Calculated properties

## WGeSi2O8 [Pm]
PBE results
density: 6.624 g/cm³
mean distance to the nearest neighbour: 1.828 Å
lattice constant a: 4.465 Å
lattice constant b: 2.742 Å
lattice constant c: 9.024 Å
β of the conventional cell: 91.40 °

## rhombohedral Na2TaNbSe6 [R3, #146]
SevenNet-0 (machine-learned potential) results
lowest optical phonon at the zone centre (negative if imaginary): 33.13 cm⁻¹

## fcc barium
WC results
density of states within about 0.2 eV of the Fermi level: 1.637 states/eV per atom
mean Fermi velocity: 3.168 10⁵ m/s

## Sr2TiGeO6 [Fm-3m]
r2SCAN results
remark: doubtful
mean electron effective mass: 1.65 electron masses